Task: estimate the SevenNet-0 (machine-learned potential) result for Li substituting for Mg (site 3 of 3) in Mg2Pt3Al (Cmmm) (1 in 12).
Answer: substitution energy 0.39 eV

Q: What does r²SCAN give for a nitrogen-for-oxygen substitution (3-fold site) in rhombohedral NaRuBi2O6 (#146) (1 in 18)?
A: The substitution energy is 3.19 eV.

Q: What does GGA-PBEsol give for a germanium-for-manganese substitution (next to 4 Co and 4 Mn) in cubic Mn2CoAl (#216) (1 in 16) (remark: doubtful)?
A: The substitution energy is 0.15 eV.

Q: What does MACE-MPA-0 (machine-learned potential) give for a bismuth-for-germanium substitution in hexagonal Ni2Ge (#194) (1 in 12)?
A: The substitution energy is 1.99 eV.

Task: estimate the GGA-PBEsol result for a lead-for-gallium substitution in tetragonal SrIn6Ga2 (#123) (1 in 8).
Answer: substitution energy 0.48 eV

Task: estimate the r²SCAN result for a germanium-for-copper substitution (site 2 of 2) in tetragonal Cu3AsSe4 (#121) (1 in 12).
Answer: substitution energy 0.90 eV

Task: estimate the r2SCAN+D4 result for As substituting for Te in CuZn2GaTe4 (I-42m) (1 in 20) (remark: doubtful).
Answer: substitution energy 0.79 eV

Q: What does HSE give for a lead-for-titanium substitution in Ti2AlC MAX phase (#194) (1 in 16)?
A: The substitution energy is 5.31 eV.

Q: What does r2SCAN+SOC give for a thallium-for-indium substitution in tetragonal Ir5InAl4 (#123) (1 in 4) (remark: doubtful: it includes the strain energy of another functional's geometry)?
A: The substitution energy is 1.44 eV.

Task: estimate the r²SCAN result for a palladium-for-rhodium substitution (next to 8 Rh and 4 Ru) in tetragonal Ru4Rh5 (#139) (1 in 15).
Answer: substitution energy 0.22 eV

Task: estimate the r²SCAN result for a tin-for-aluminum substitution in tetragonal Cu2GaAlSe4 (#121) (1 in 5).
Answer: substitution energy 2.23 eV

Task: estimate the SG4 result for Ag substituting for Pt in SrPtGa3 (I4mm) (1 in 5) (remark: doubtful: it includes the strain energy of another functional's geometry).
Answer: substitution energy 1.39 eV

Task: estimate the GGA-PBEsol result for a gallium-for-germanium substitution in orthorhombic Ti2MoGe2Si4 (#21) (1 in 8).
Answer: substitution energy 0.11 eV

Q: What does r2SCAN+D3(BJ) give for an arsenic-for-indium substitution in roquesite (CuInS2) (1 in 8)?
A: The substitution energy is 2.57 eV.

Task: estimate the SevenNet-l3i5 (machine-learned potential) result for Cd substituting for Pd (next to 4 Ag and 8 Pd) in Pd3Ag (Cmmm) (1 in 27).
Answer: substitution energy -0.83 eV

Q: What does GGA-PBEsol give for a germanium-for-bismuth substitution (8-fold site) in tetragonal CuHf2Bi3 (#115) (1 in 12)?
A: The substitution energy is -0.10 eV.

Task: estimate the r2SCAN+rVV10 result for Fe substituting for Ni (site 2 of 2) in Ni3V2O8 (Cmce) (1 in 6).
Answer: substitution energy -0.27 eV

Task: estimate the PET-OMat-S (machine-learned potential) result for a cadmium-for-indium substitution in tetragonal Mg6LaIn2 (#123) (1 in 8).
Answer: substitution energy 0.17 eV

Task: estimate the HSE result for a germanium-for-indium substitution (site 2 of 2) in tetragonal IrIn8O8 (#139) (1 in 16) (remark: doubtful: it includes the strain energy of another functional's geometry).
Answer: substitution energy -0.85 eV

Task: estimate the r²SCAN result for a tin-for-aluminum substitution in tetragonal ScW2Al4 (#139) (1 in 16).
Answer: substitution energy 1.11 eV

Q: What does HSE give for an indium-for-gold substitution in hexagonal Hf2AuN (#194) (1 in 8) (remark: doubtful: it includes the strain energy of another functional's geometry)?
A: The substitution energy is 0.07 eV.

Q: What does r²SCAN give for Ir substituting for Cu (site 1 of 2) in kesterite Cu2ZnSnSe4 (I-4) (1 in 10)?
A: The substitution energy is 2.72 eV.

Q: What does HSE give for a zirconium-for-titanium substitution in Cu3Au-type TiPt3 (1 in 8)?
A: The substitution energy is -0.75 eV.

Q: What does PET-OMAD-S (machine-learned potential) give for a silicon-for-antimony substitution in tetragonal Sr4Bi2Sb (#122) (1 in 4)?
A: The substitution energy is 2.37 eV.

Task: estimate the GGA-PBEsol result for a chlorine-for-carbon substitution in Nb2GaC MAX phase (1 in 8).
Answer: substitution energy 3.58 eV

Task: estimate the PET-OMAD-S (machine-learned potential) result for Hf substituting for Ba (site 2 of 3) in Ba3LaTi4O12 (P4/mmm) (1 in 6).
Answer: substitution energy 1.89 eV

Q: What does DFT-LDA give for a niobium-for-tungsten substitution in tetragonal Na2WO4 (#141) (1 in 4) (remark: doubtful: it includes the strain energy of another functional's geometry)?
A: The substitution energy is 1.68 eV.

Task: estimate the rMS-RPBEl result for a calcium-for-bismuth substitution in dreyerite (BiVO4) (1 in 6) (remark: doubtful: it includes the strain energy of another functional's geometry).
Answer: substitution energy -2.72 eV

Q: What does MACE-MPA-0 (machine-learned potential) give for a gallium-for-indium substitution in monoclinic Pd2InO4 (#15) (1 in 4)?
A: The substitution energy is 0.15 eV.

Task: estimate the GGA-PBEsol result for a silicon-for-germanium substitution in filled skutterudite SrPt4Ge12 (1 in 24).
Answer: substitution energy -0.07 eV

Q: What does HSE give for a chromium-for-manganese substitution in tetragonal MnN (1 in 16)?
A: The substitution energy is -0.75 eV.

Task: estimate the r²SCAN result for a molybdenum-for-aluminum substitution in FeSi-type PtAl (1 in 16).
Answer: substitution energy 3.32 eV